We ran r²SCAN on the Cu-N pair (Cu on Ru's site and interstitial N) in Ru (P63/mmc) (96-site supercell) and found that its Cu-N distance (in the most stable configuration found) is 2.02 Å.